DFT results

GGA-PBE run on AlPO4 (space group I-4), Ga_Al defect, 1/5 substitution (remark: doubtful: it includes the strain energy of another functional's geometry) finished: substitution energy = 3.30 eV
SevenNet-0+D3(BJ) (machine-learned potential) run on SnSSe (space group P1), Ga_Sn defect (next to 5 S and 1 Se), 1/8 substitution finished: substitution energy = 0.20 eV
PET-OMat-S+D3(BJ) (machine-learned potential) run on SnGeSiN4 (space group Pm), Al_Sn defect (site 1 of 2), 1/4 substitution finished: substitution energy = -2.90 eV
PBE+D3 run on Al7PAs6 (space group Cm), Cd_Al defect (site 1 of 4), 1/14 substitution finished: substitution energy = 1.48 eV
GGA-PBE run on rock-salt TiN, S_N defect, 1/16 substitution (remark: doubtful) finished: substitution energy = 2.79 eV
GGA-PBE run on ordered ZnSn0.5Si0.5O3 (space group R3), Ga_Zn defect (6-fold site), 1/8 substitution finished: substitution energy = 0.66 eV
r2SCAN meta-GGA run on ordered In0.5Ga0.5As0.5Sb0.5 (space group R3m), Sn_Sb defect, 1/7 substitution finished: substitution energy = 0.85 eV
DFT-LDA run on LaVGe3 (space group P63/mmc), Ba substituting for La, 1 in 6 (remark: doubtful: it includes the strain energy of another functional's geometry) finished: substitution energy = 1.12 eV
GGA-PBE run on GeSi2N4 (space group Cc), Ga substituting for Ge, 1 in 4 (remark: doubtful: it includes the strain energy of another functional's geometry) finished: substitution energy = 0.91 eV
PET-OMAD-S (machine-learned potential) run on 4H-SiC (space group P6_3mc), Ga_Si defect (site 1 of 2), 1/16 substitution finished: substitution energy = 2.30 eV
GGA-PBEsol run on Au (space group Fm-3m), Pt substituting for Au, 1 in 27 (remark: doubtful) finished: substitution energy = -0.09 eV
GGA-PBEsol run on ordered Ga0.125Al0.875 (space group Cmmm), Si_Ga defect, 1/4 substitution finished: substitution energy = 0.26 eV